LaRuCo2 (No. 160) by DFT (PBEsol) => lowest ω_opt(Γ) (< 0 if imaginary) 64.79 cm-1
SiSbSe3 (No. 148) by SevenNet-0+D3(BJ) (machine-learned potential) => lowest ω_opt(Γ) (< 0 if imaginary) 32.64 cm-1